Calculated properties

When an isolated sheet of GeGaSbTe$_4$ (both in-plane lattice constants changed by +2.4%) is calculated with DFT-PBE (remark: doubtful), the electron affinity is 5.03 eV.
We ran DFT (LDA) on AgAuCuBi (space group P3m1) (lattice fixed to that of AgAuCuSn) (remark: doubtful) and found that its mean Fermi velocity is 9.890 10⁵ m/s.